crystal & system & method & remark & log10 of the pseudo-first-order rate constant (s⁻¹) for reaction of a free site with the gas at 1 Torr and 100 °C & log10 of the pseudo-first-order rate constant (s⁻¹) for reaction of a free site with the gas at 1 Torr and 200 °C & log10 of the pseudo-first-order rate constant (s⁻¹) for reaction of a free site with the gas at 1 Torr and 300 °C & log10 of the pseudo-first-order rate constant (s⁻¹) for reaction of a free site with the gas at 1 Torr and 400 °C & log10 of the rate constant (s⁻¹) for reaction from the adsorbed state at 100 °C & log10 of the rate constant (s⁻¹) for reaction from the adsorbed state at 200 °C \\
\hline
hydroxylated α-cristobalite SiO$_{2}$(101) (single silanols, 4.9 OH/nm²) & reaction O-H* + Ge2H6 → O-GeH3* + GeH4 (first ligand exchange; GeH3 = germyl), cell area 1.63 nm² & transition-state theory on r2SCAN+rVV10 & this method missed its lab check on barriers & -20.4 & -15.9 & -13.0 & -10.9 & -13.9 & -8.6 \\